Computed values

SCAN predicts that CsKBr2(11-20) [R-3m, #166] (thickness t = 5.0 Å) has an electron affinity of 1.13 eV. As measured, Si3N4 (amorphous) has an electron affinity of 2.1 eV. DFT (PBE) predicts that beta-trisilicon tetranitride(0001) [P6_3/m, #176] (thickness t = 4.4 Å) has an electron affinity of 4.56 eV. HSE06@PBE predicts that a nanosheet of InGaSe2 [Cm, #8] (2-layer slab) has an electron affinity of 4.10 eV. r²SCAN+D3(BJ) predicts that B4 magnesium selenide(10-10) (thickness t = 18.3 Å) has an electron affinity of 3.31 eV. PBE0@PBE gives HfMoN2O2(001) [C2/m, #12] (thickness t = 13.0 Å) an electron affinity of 4.99 eV. PBE+D3(BJ) gives a nanosheet of ZrSSe [P3m1, #156] (3-layer slab) (remark: doubtful) an electron affinity of 5.29 eV. PBE+D3(BJ) gives a nanosheet of Ga2SeS [R3m, #160] (3-layer slab) (remark: doubtful) an electron affinity of 3.77 eV. When InSb (cubic, F-43m) is measured, the electron affinity is 4.59 eV. HSE06 hybrid DFT predicts that wurtzite indium(III) antimonide(10-10) (thickness t = 15.7 Å) has an electron affinity of 3.71 eV. DFT-LDA gives a nanosheet of WSSe [P-3m1, #164] (layer number N = 1) (remark: doubtful) an electron affinity of 3.87 eV. HSE06@PBE predicts that chalcopyrite MgSnAs2(110) (thickness t = 10.8 Å) has an electron affinity of 4.13 eV. DFT (PBEsol) predicts that GeSiO4(110) [I4_1md, #109] (thickness t = 6.5 Å) has an electron affinity of 5.59 eV. HSE06@PBE predicts that lanthanum yttriate(010) [P2_1/m, #11] (thickness t = 5.6 Å) has an electron affinity of 1.09 eV. DFT (PBE) predicts that the (11-20) surface of MgZnSSe [P3m1] (4.1 Å film) has an electron affinity of 3.25 eV. r²SCAN+D3(BJ) gives a nanosheet of PAsO4 [Pnma, #62] (layer number N = 1) an electron affinity of 4.16 eV. DFT (PBE) predicts that a nanosheet of PbSnO2 [P2_1/m, #11] (layer number N = 1) has an electron affinity of 2.06 eV. Experimentally, SiO2 (amorphous) has an electron affinity of 0.9 eV (298 K). PBE+D3 predicts that the (0001) surface of α-quartz SiO2 [P3221] (11.0 Å film) has an electron affinity of 4.79 eV. Experimentally, CdTe (zinc blende, F-43m) has an electron affinity of 4.3 eV. HSE06@PBE gives zinc blende cadmium(II) telluride(110) (thickness t = 9.1 Å) an electron affinity of 3.55 eV. rVV10 predicts that a nanosheet of Sn2PtS3Se3 [Cm, #8] (layer number N = 1) (remark: doubtful) has an electron affinity of 4.86 eV. r²SCAN+D3(BJ) predicts that a nanosheet of In2AlGaSe2Te2 [Pm, #6] (layer number N = 1) (remark: doubtful) has an electron affinity of 4.37 eV. As measured, SnO (P4/nmm) has an electron affinity of 3.8 eV (printed film about 4 nm thick, UPS). optB88-vdW gives a sheet of SnO [Pmn21] (1 layer) an electron affinity of 2.84 eV. optB86b-vdW predicts that a nanosheet of BiSbSe2Te has an electron affinity of 5.00 eV. DFT (PBE) gives a nanosheet of Hf2SnO6 an electron affinity of 4.75 eV. PBE+D3(BJ) gives the (111) surface of cesium hexaiodostannate(IV) [Fm-3m, #225] (thickness t = 20.0 Å) an electron affinity of 5.41 eV. DFT (PBEsol) gives In2Al2S5O(100) [C2, #5] (thickness t = 18.1 Å) an electron affinity of 4.81 eV. PW91 gives a nanosheet of Sn2Ge2SSe3 [Pm, #6] (2-layer slab) (remark: doubtful) an electron affinity of 3.34 eV. DFT (PBE) gives a nanosheet of WMoSe4 [Pmma, #51] (layer number N = 1) an electron affinity of 3.62 eV. optB88-vdW gives a sheet of ZrSnS4 [P2/m] (2 layers) an electron affinity of 6.69 eV. In the lab, HfO2 (phase not stated) shows an electron affinity of 2.5 eV. r2SCAN meta-GGA gives monoclinic hafnium dioxide(001) (thickness t = 13.1 Å) an electron affinity of 3.09 eV. As measured, MgO (Fm-3m) has an electron affinity of 1 eV. DFT (PBE) predicts that the (10-10) surface of wurtzite MgO [P63mc] (11.5 Å film) has an electron affinity of 2.61 eV. PBE+D3(BJ) predicts that a nanosheet of Sn2GeSe6 [R-3, #148] (3-layer slab) has an electron affinity of 5.42 eV. DFT-LDA predicts that a nanosheet of nickel dibromide [R-3m, #166] (3-layer slab) has an electron affinity of 5.67 eV. In experiments on the (110) surface of GaP (F-43m), the electron affinity is 3.45 eV (single crystal, (110) face, cleaved surface, approximate preliminary value, photoemission). DFT (PBE) predicts that zinc blende gallium(III) phosphide(110) (thickness t = 13.6 Å) has an electron affinity of 4.27 eV.